1. NbPd2 [No. 71], P = 6 GPa: DFT (PBEsol) lowest optical phonon at the zone centre (negative if imaginary) 143.9 cm⁻¹
2. Ti3Ru2Ga [P4/mmm]: DFT (PBEsol) lowest optical phonon at the zone centre (negative if imaginary) 117.3 cm⁻¹
3. AlAuCuZr [No. 216]: EAM (force field) lowest optical phonon at the zone centre (negative if imaginary) 115.9 cm⁻¹
4. C49 Si2Ti [No. 63], under uniaxial strain of +1.5% in the [001] direction: DFT (PBEsol) lowest optical phonon at the zone centre (negative if imaginary) 198.4 cm⁻¹